Calculated properties

| crystal | theory | remark | forward barrier Ea,fwd, referenced to the adsorbed reactant [eV] |
|---|---|---|---|
| dissociation of adsorbed AlHBr into adsorbed AlH and an adsorbed Br atom on Al-terminated γ-TiAl(110) | r2SCAN+rVV10//rev-vdW-DF2 | the same calculation in rev-vdW-DF2 missed its lab check; the slab's lower magnetic state isn't used | 0.27 |
| the reaction CF2C(O)CHC(CF2)O* → CF2C(O)CHC(CF)O* + F* on Cu(111) | optB88-vdW//rev-vdW-DF2 | the same calculation in rev-vdW-DF2 missed its lab check | 0.94 |
| surface reaction cyclo[C(CHC)CHCHCHCHCH](ads) → cyclo[C(CHC)CHCCHCHCH](ads) + H(ads) on Ru(10-11) | RPBE//rev-vdW-DF2 | - | 1.01 |
| dissociation of adsorbed Mo(PF) into Mo* and PF* on Mo(110) | RPBE//rev-vdW-DF2 | - | 0.76 |